Compound	Symmetry	Case	Method	Remark	Result
AgAuSn(110)	F-43m	6.8 Å film	HSE06	-	electron work function 4.38 eV
Pt₄CuAg	I-4m2	-	HSE06	-	calculated E_g 0.00 eV
Ca5MgS6	C2/m	neutral Ca vacancy (site 1 of 3), 36-atom cell, from the pure elements	r²SCAN+D3(BJ)	doubtful: it includes the strain energy of another functional's geometry	formation energy 8.17 eV
In₂Ga₂PAs₃	Fmm2	neutral interstitial In, 32-atom cell, from the pure elements	r²SCAN+D4	doubtful: it includes the strain energy of another functional's geometry	formation energy 3.69 eV
Cd₅STe₄	I-4m2	neutral Cd monovacancy (site 2 of 3), 30-atom cell	LDA	-	calculated maximum bandgap in the neighbourhood of the Fermi energy 0.532 eV; calculated energy gap between occupied and unoccupied states 0.000 eV
CaCo₂Si₂N	I4/mmm	P replacing N, 1 in 5	HSE06	doubtful: it includes the strain energy of another functional's geometry	substitution energy E_sub 2.13 eV
InGa₃N₂Sb₂(010)	Cm	5.7 Å film	r2SCAN	-	mean nearest-neighbour (NN) spacing 2.127 angstrom; vertical distance between the film's topmost and bottommost nuclei 4.899 angstrom; min. internuclear distance 1.858 angstrom
TaW₄(100)	I4/m	14.2 Å film	PBEsol	-	surface energy per unit area 3.91 J m-2